RPBE run on MgCdZn4O6 (No. 1), neutral fluorine interstitial (F_i), 24-atom simulation cell (remark: doubtful: the moment doesn't fit the electron count, so bands are partly filled on this k-mesh) finished: net spin moment of the cell = 0.682 μB, largest spin moment on one atom = 0.095 μB